First-principles data

Formula; System; Method; Remark; Formation energy (charge 0) [eV]; Formation energy (charge -1) [eV]; Formation energy (charge -2) [eV]
oxygen interstitial defect in amorphous In-Ga-Zn oxide of metal composition In:Ga:Zn = 2:3:1; at a site where it rests at charge 0 as a peroxide ion, with O bonded to Ga at 1.93 Å, In at 2.18 Å, In at 2.41 Å, and O bonded to Ga at 2.04 Å, Ga at 2.25 Å, Fermi level at the conduction band minimum, against ½O2; HSE06 (relaxed in HSE06); "a learned potential made the glass; not checked against measurements, and a related check on crystals missed; one site in one model"; 1.06; 0.09; -1.42